Simulation summary

According to r²SCAN, In4C4PH12ClF12 (F-43m) has a ρ of 3.59 g/cm³, a signed distance to the hull of all other phases (positive above) of 60 meV/atom and an E_coh of 3.88 eV atom⁻¹. According to r²SCAN, La2Zn2BN3 (Immm) has a ρ of 5.85 g/cm³, a signed distance to the hull of all other phases (positive above) of 241 meV/atom, an E_coh of 4.88 eV atom⁻¹ and a DOS at E_F of 0.14 per eV per atom. According to r²SCAN, BaRh2Ge2As4 (P21/c) has a ρ of 6.95 g/cm³, a signed distance to the hull of all other phases (positive above) of 245 meV/atom, an E_coh of 3.99 eV atom⁻¹ and a DOS at E_F of 0.29 per eV per atom. According to r²SCAN, In2Ta2O5 (P21/c) has a ρ of 7.87 g/cm³, a signed distance to the hull of all other phases (positive above) of 58 meV/atom, an E_coh of 6.23 eV atom⁻¹ and a DOS at E_F of 0.16 per eV per atom. At the r²SCAN+rVV10 level, NbCuAu3As3 (C2/m) shows a ρ of 11.71 g/cm³ and a DOS at E_F of 0.25 per eV per atom. According to r²SCAN, LaAuRuO4 (Pmc21) has a ρ of 8.64 g/cm³, a signed distance to the hull of all other phases (positive above) of 41 meV/atom, an E_coh of 5.48 eV atom⁻¹ and a DOS at E_F of 0.05 per eV per atom. According to r²SCAN, Ba3Sb2P4 (P-1) has a ρ of 4.60 g/cm³, a signed distance to the hull of all other phases (positive above) of 53 meV/atom and an E_coh of 3.67 eV atom⁻¹. According to r²SCAN, Ga2MoO6 (Pbcn) has a ρ of 5.84 g/cm³, a signed distance to the hull of all other phases (positive above) of 104 meV/atom and an E_coh of 5.13 eV atom⁻¹.